First-principles data

zinc-blende AlN, temperature: 300, grain: 20 by HSE06 => maximum directional lattice thermal conductivity κ$_{lat}$ at T = 300 K (BTE with HSE06 force constants) 313.58 W m⁻¹ K⁻¹, isotopically pure mean κ$_{L}$ at 300 K (HSE06, BTE) 313.90 W m⁻¹ K⁻¹, HSE06-BTE ratio of four-phonon to total scattering for heat-conducting modes at T = 300 K 2.0 %, thermal-conductivity-weighted median phonon mean free path at 300 K from HSE06 BTE calculations 168.3 nm, κ$_{lat}$ (a axis, 300 K, HSE06 BTE) 313.58 W m⁻¹ K⁻¹, b-axis lattice thermal conductivity at 300 K (HSE06, phonon BTE) 313.58 W m⁻¹ K⁻¹ [lab value: AlN (P63mc): thermal conductivity = 170 W/(m K) (manufacturer's data)]
NiPd3O4 (Cmmm) by r2SCAN+U => volume 12.1 A^3/atom
(116)-oriented La$_{2}$MoO$_{6}$ surface (I4$_{1}$/acd, tetragonal) by r2SCAN => γ$_{surf}$ 0.59 J m⁻²
Si$_{7}$C$_{8}$P (F$\bar{4}$3m, cubic) by r2SCAN => net spin moment 0.00 μ_B/atom